DFT results

- tetragonal ordered CdSn0.5Ge0.5P2 (space group #82): G0W0 with spin-orbit coupling theoretical Eg 1.36 eV
- monoclinic ordered BeSnAs0.5P1.5 (space group #5), carbon at an interstitial site: the study of a defect (r2SCAN, against HSE06's band edges) mid-gap defect formation energy in the most favourable chemical-potential limit 3.66 eV, formation energy of the interstitial with the Fermi level at midgap, referenced to the pure element 3.66 eV
- monoclinic Mn2BaO4(102) surface (space group #14): r2SCAN+rVV10 ionization potential 4.18 eV
- orthorhombic Mo3Hf2Si4 (space group #62): r2SCAN shear modulus of elasticity 109 GPa, Young modulus 277 GPa
- monoclinic BaB2S4 (space group #9): HSE06 theoretical minimum vertical gap between the valence and conduction bands 3.69 eV, theoretical energy gap including spin-orbit interaction 3.59 eV
- Ag2HgSnTeS3 (space group Cm), (110) surface: r2SCAN+rVV10 specific surface energy 0.41 J/m²
- orthorhombic InMg2PN4 (space group #31): HSE06 atomic volume 11.8 Å³ per atom
- cubic VGe (space group #198): r2SCAN shear modulus of elasticity 79 GPa, Young modulus 204 GPa